First-principles data

| Formula | Space group | Method | Bulk modulus [GPa] |
|---|---|---|---|
| CaY3Co4C4 | P-42m | r²SCAN | 123 |
| LiBe4H5(BH4)4 | P4/nmm | r²SCAN | 4 |
| MgSO3·5H2O | P1 | r²SCAN+rVV10 | 39 |
| Sr2MnO3 | Pmn21 | r²SCAN | 94 |